(001)-oriented SrRuO3/P4mm-PbTiO3/SrRuO3 heterostructure with SrO-terminated electrodes under short-circuit boundary conditions, 17 cation planes thick, ending in TiO2, cubic perovskite SrRuO3 strained to fit the film, abrupt single-domain model, with Hf in place of all the outermost cations at its top interface | PBEsol on r²SCAN+rVV10 geometries (remark: not checked against measurements; sensitive to spin; a band edge is near the Fermi level in r2SCAN+rVV10, so carriers may spill into the film; carriers spilled into the film in r2SCAN+rVV10, so barriers and fields reflect a pinned band edge, not the interface) | ferroelectric modulation of the two-interface mean electron barrier (P↑ minus P↓) 0.40 eV